BaPb₂S₃ in No. 71 by r2SCAN+rVV10 shifted to the HSE06 gap -> long-wavelength refractive index 2.95, ion-clamped dielectric constant 8.71, refractive index n (λ = 589 nm) 3.47, double refraction at long wavelengths 0.193, Δn at 589 nm 0.576, optical absorption edge at 1 μm⁻¹ (direct transitions only) 2.28 eV
Zr2Pt2AlSb in I-42d by r2SCAN shifted to the HSE06 gap -> long-wavelength refractive index 3.92, ion-clamped dielectric constant 15.4, refractive index n (λ = 589 nm) 5.22, double refraction at long wavelengths 0.019, Δn at 589 nm 0.068, optical absorption edge at 1 μm⁻¹ (direct transitions only) 1.57 eV
CaSc₂Te₄ in No. 10 by r2SCAN shifted to the HSE06 gap + spin-orbit coupling -> long-wavelength refractive index 2.97, ion-clamped dielectric constant 8.83, refractive index n (λ = 589 nm) 3.73, double refraction at long wavelengths 0.308, Δn at 589 nm 0.704, optical absorption edge at 1 μm⁻¹ (direct transitions only) 1.51 eV
9R perovskite barium metasilicate by r2SCAN shifted to the HSE06 gap -> long-wavelength refractive index 1.87, ion-clamped dielectric constant 3.51, refractive index n (λ = 589 nm) 1.89, double refraction at long wavelengths 0.017, Δn at 589 nm 0.019, V-number 66 [lab value: BaSiO3 (P212121): refractive index 1.67]
Cm₂Br₃ in No. 12 by r2SCAN+rVV10 shifted to the HSE06 gap -> long-wavelength refractive index 2.80, ion-clamped dielectric constant 7.86, refractive index n (λ = 589 nm) 2.63, double refraction at long wavelengths 0.388, Δn at 589 nm 0.289, optical absorption edge at 1 μm⁻¹ (direct transitions only) 1.20 eV
IO₆Rb₅ in No. 12 by r2SCAN shifted to the HSE06 gap -> long-wavelength refractive index 1.69, ion-clamped dielectric constant 2.87, refractive index n (λ = 589 nm) 1.72, double refraction at long wavelengths 0.015, Δn at 589 nm 0.017, V-number 35
ordered Mg₀.₅Hg₀.₅S in No. 160 by r2SCAN shifted to the HSE06 gap -> long-wavelength refractive index 2.36, ion-clamped dielectric constant 5.56, refractive index n (λ = 589 nm) 2.61, double refraction at long wavelengths 0.028, Δn at 589 nm 0.016, optical absorption edge at 1 μm⁻¹ (direct transitions only) 1.72 eV
F₈Sr₂Th in No. 139 by r2SCAN shifted to the HSE06 gap -> long-wavelength refractive index 1.46, ion-clamped dielectric constant 2.13, refractive index n (λ = 589 nm) 1.47, double refraction at long wavelengths 0.007, Δn at 589 nm 0.007, V-number 93